- In2Al6As6BiSb (space group Cm): PET-MAD-S 1.6+D3(BJ) (machine-learned potential) Hill shear modulus 30.70 GPa, Young's modulus (Voigt–Reuss–Hill average) 78.93 GPa, highest phonon frequency at q = 0 for the cell used in the calculation 372.2 cm-1, mixing energy relative to InAl3As3Sb and InAl3As3Bi in the P3m1 structure 0.319 meV atom⁻¹, Hill-averaged Poisson ratio 0.285, polycrystalline longitudinal elastic wave velocity vl 4.657 km s⁻¹
- HfTi4N (space group P-1), neutral Hf-on-Ti antisite (14-fold site), 36-atom cell, from the pure elements: DFT (r2SCAN) defect formation enthalpy ΔHf 0.28 eV
- Mo3Se4 (space group R-3, #148), N at the Se position (3-fold site), substituted fraction x = 1/16: DFT (r2SCAN) cell parameter a 9.905 Å, lattice parameter c 11.16 Å, avg. dopant–NN distance (3 neighbors) 1.935 Å, relative change in mean atomic volume 1.018 %
- CoNbGe2 (space group P4/nmm): DFT (PBEsol) c33 257.4 GPa, c44 121.5 GPa, Hill-averaged Poisson ratio 0.250, polycrystalline longitudinal elastic wave velocity vl 6.025 km s⁻¹, transverse elastic wave velocity in the polycrystal 3.477 km s⁻¹, Debye temperature derived from elastic moduli 472.1 K
- CuAg3Hg2Si2Se4Te4 (space group C2): DFT (r2SCAN) cell volume per atom 27.7 A^3/atom
- SrRu2Ga5 (space group C2/m, #12): r²SCAN+D3(BJ)-ATM calculated electronic band gap 0.00 eV
- BaLaCuO4 (space group I4mm), Cd substituting for Cu, 1 in 5: AM05 (remark: doubtful: the average over energy may be far from the value at the Fermi level itself, and can even change the other way) DOS within ~0.4 eV of EF 0.310 states/eV per atom
- ZnHfN2 (space group P3m1, #156), Si at the N position (6-fold site), substituted fraction x = 1/18: DD-RSH-CAM calculated energy separation between the highest filled and lowest empty states 1.128 eV, total magnetic moment per cell 1 Bohr magnetons, maximum local spin moment 0.234 Bohr magnetons
- Nb2W2O11 (space group R-3m), sheet, 1 layer: HSE06+D3 calculated electronic band gap 3.83 eV
- CsMgTlCl6 (space group P312, #149): PET-MAD-S 1.6+D3(BJ) (machine-learned potential) formation energy -1.71 eV atom⁻¹
- In6PAs5 (space group R3, #146), O at the As position (site 2 of 3), substituted fraction x = 1/20: MS-B86bl (remark: doubtful: it includes the strain energy of another functional's geometry) ΔE_sub -0.42 eV
- Mg9Si5 (space group P6_3/m, #176): optB88-vdW (remark: doubtful: it includes the strain energy of another functional's geometry) formation energy -0.08 eV atom⁻¹